Calculated properties

In2Mg2O5 in R3m, uniaxially strained by +3% along [0001] by DFT (r2SCAN) -> lowest optical phonon at the zone centre (negative if imaginary) 64.69 cm⁻¹, mean electronic relative permittivity 3.661, long-wavelength refractive index (mean over directions) 1.913, birefringence (extraordinary less ordinary index) -0.050
N4Sc2W in Fddd by hybrid DFT (HSE06) -> calculated band gap 1.75 eV